DFT results

According to ωB97X-D3(BJ), the protolytic elimination of HBr from Ta(NH2)2Br3 + NH3 to form Ta(NH2)3Br2 in the gas phase has a d(Ta–N) of the new bond in the first product of 1.99 Å, a BO_Mayer(Ta–N) of the new bond in product 1 of 1.22, a Hirshfeld partial charge on the Ta atom of the first product of 0.68 e, a newly formed H–Br bond distance in product 2 of 1.42 Å and a Mayer bond order (MBO) of the newly formed H–Br bond in the second product of 0.99.
At the ωB97X-D3(BJ) level, the gas-phase ligand exchange Ta((CH3)3CN)(N(CH3)2)3 + SiH2Cl2 → TaH((CH3)3CN)(N(CH3)2)2 + SiHCl2N(CH3)2 shows a d(Ta-N) for the reacting bond of reactant 1 of 2.00 Å, a first-reactant Mayer bond order for the Ta–N bond that undergoes reaction of 1.06, a Hirshfeld partial charge on the Ta atom of the first reactant of 0.67 e, a r(Si-H) for the reacting bond of reactant 2 of 1.47 Å, a Mayer bond order of the second reactant's reacting silicon–hydrogen bond of 0.94 and a charge on the silicon centre in the second reactant by Hirshfeld partitioning of 0.35 e.
According to ωB97X-D3(BJ), the gas-phase reaction of Ta(N(CH3)2)5 with HI to form Ta(N(CH3)2)4I and HN(CH3)2 has a d(Ta-N) for the reacting bond of reactant 1 of 2.02 Å, a first-reactant Mayer bond order for the Ta–N bond that undergoes reaction of 1.10, a Hirshfeld partial charge on the Ta atom of the first reactant of 0.73 e, a r(H-I) for the reacting bond of reactant 2 of 1.61 Å and a Mayer bond order of the second reactant's reacting hydrogen–iodine bond of 0.99.